Calculated properties

## Lu3ScSb4 (Pm-3m), -3% [111] uniaxial strain
HSE06 results
computed bandgap energy: 0.00 eV

## MgHg3S4 (R3m), +3% biaxial strain in the (11-20) plane
GAM results
computed bandgap energy: 0.16 eV

## Co2GaGe (Fm-3m), +2.25% [111] uniaxial strain
PBEsol+DMFT results
computed bandgap energy: 0.00 eV

## C4O2Se4 (P21/c), P = 3 GPa
HSE06+D3 results
computed bandgap energy: 3.27 eV

## Ta5W4Co (P4/mmm)
PBEsol+DMFT results
computed bandgap energy: 0.00 eV

## ordered Cs0.5K1.5S (P-4m2), fixed CsRb3S2 cell
HSE06 results
computed bandgap energy: 2.70 eV

## Cs2Sr2PAs (P4mm)
mBJ results
computed bandgap energy: 2.22 eV

## W6Os7 (R-3m)
HSE06 results
computed bandgap energy: 0.00 eV